Simulation summary

Ca$_{2}$MgPdZn intermetallic [Imm2]; PET-MAD-S 1.6 (machine-learned potential); incompressibility: 42 GPa